DFT results

atomic chlorine (one atom) on free-standing perfect graphene
functional: r²SCAN+rVV10
remark: bonds of the sheet break open; the atom probably desorbs more easily than it passes
zero-point correction to the translocation barrier relative to the initial adsorption site: 0.04 eV